Calculated properties

- trigonal Ti$_{5}$NbCN$_{5}$ (P3m1, No. 156), neutral point defect C$_{N}$ (site 1 of 5), 48-atom cell: r2SCAN (remark: doubtful: the k-mesh, or the interpolation on it, may be too coarse) density of states within about 0.4 eV of the Fermi level 0.357 states/eV per atom
- rhombohedral Cu$_{6}$Zn (R$\bar{3}$, No. 148), point defect Cd$_{Zn}$, 1 in 4: HSE06 density of states within about 0.4 eV of the Fermi level 0.235 states/eV per atom
- orthorhombic Cu1 N6 O12 Pb1 Tl2 (Fmmm, #69): HSE06 density of states within about 0.4 eV of the Fermi level 0.000 states/eV per atom, largest spin moment on one atom 0.681 μB
- tetragonal FePd$_{3}$ (I4/mmm, No. 139), neutral point defect V$_{Pd}$ (site 1 of 3), 32-atom cell: r2SCAN density of states within about 0.4 eV of the Fermi level 0.638 states/eV per atom, spin polarisation near the Fermi level -43.18 %, net spin moment of the cell 34.54 μB, largest spin moment on one atom 3.581 μB
- hexagonal Y$_{5}$NiPb$_{3}$ (P6$_{3}$/mcm, No. 193), neutral point defect Pb$_{Y}$ (8-fold site), 36-atom cell: r2SCAN density of states within about 0.4 eV of the Fermi level 0.607 states/eV per atom
- MoWPt2Pd2 (Pmm2): MS1 density of states within about 0.4 eV of the Fermi level 0.543 states/eV per atom
- monoclinic Ga$_{8}$N$_{3}$P$_{3}$Sb$_{2}$ (Cm, No. 8): HSE06 density of states within about 0.4 eV of the Fermi level 0.067 states/eV per atom
- LaPt4Zn2Al (R-3m): r2SCAN density of states within about 0.4 eV of the Fermi level 0.413 states/eV per atom
- orthorhombic InB$_{3}$P$_{2}$As$_{2}$ (Amm2, No. 38), point defect Se$_{As}$, 1 in 18: BEEF-vdW density of states within about 0.4 eV of the Fermi level 0.121 states/eV per atom
- NiPt3Si4 (Pm): r2SCAN density of states within about 0.4 eV of the Fermi level 0.257 states/eV per atom, shear modulus (Hill average) 83.45 GPa, Young's modulus (Hill average) 218.1 GPa, energy of mixing from NiSi and PtSi in the Pnma structure -0.634 meV/atom, Poisson's ratio (Hill average) 0.307, longitudinal speed of sound in a polycrystal 5.224 km/s
- triclinic K$_{3}$ZnF$_{6}$ (P$\bar{1}$, No. 2), point defect O$_{F}$ (site 1 of 3), 1 in 18: PBEsol density of states within about 0.4 eV of the Fermi level 0.547 states/eV per atom
- tetragonal Ca$_{4}$Zn$_{3}$In (I4/mmm, No. 139), neutral point defect Ca$_{In}$, 32-atom cell: PBEsol density of states within about 0.4 eV of the Fermi level 0.682 states/eV per atom
- HfZrTaSe6, sheet: LDA density of states within about 0.4 eV of the Fermi level 0.360 states/eV per atom
- Pt4Ni2GeSi2 (Pm), As substituting for Si (site 2 of 2), 1 in 8: r2SCAN density of states within about 0.4 eV of the Fermi level 0.224 states/eV per atom
- hexagonal Sc$_{3}$C$_{2}$Sb (P6$_{3}$/mmc, No. 194), point defect Hf$_{Sc}$ (3-fold site), 1 in 18: optB88-vdW (remark: doubtful: the cells may differ in a second way, such as a distortion that only some of them made, so their differences needn't come from the stated change) density of states within about 0.4 eV of the Fermi level 0.398 states/eV per atom
- trigonal HfZr$_{4}$TiN$_{6}$ (P3m1, No. 156): PBEsol density of states within about 0.4 eV of the Fermi level 0.337 states/eV per atom